MgCd3Te4 (P3m1) was studied in HSE, where its computed band gap equals 1.83 eV.

Au2NbZr5 (P-4m2) was studied in HSE, where its computed band gap equals 0.00 eV.

Within LDA, oxygen difluoride (I4_1/amd) is found to have a computed band gap of 2.80 eV.

RbCsGeBrCl3 (Imm2) was studied in HSE, where its computed band gap equals 1.95 eV.

Within TM, La3Y3Zn3AlGa2 (Imm2) is found to have a computed band gap of 0.00 eV.

GaAl2As3 (R3) was studied in HSE, where its computed band gap equals 1.86 eV.

AuHS (Aem2) was studied in evGW0@r2SCAN (remark: doubtful: the step to a band edge, which was taken from another method's bands, may not hold here), where its computed band gap equals 2.84 eV.

Within HSE, Ga2InN3 (I-4m2) (under uniaxial strain of +1.5% in the [001] direction) is found to have a computed band gap of 1.75 eV.

Within r²SCAN, CaGeTe2 (R-3m) is found to have a computed band gap of 1.79 eV.

Al5Ru3 (I4mm) was studied in HISS, where its computed band gap equals 0.00 eV.

Ag2Cs3Cl2Br3 (I4/mmm) (under uniaxial strain of +1% in the [110] direction) was studied in HSE, where its computed band gap equals 3.54 eV.

As4Te3 (R-3m) (at p = 1.5 GPa) was studied in r2SCAN+D3(BJ), where its computed band gap equals 0.00 eV.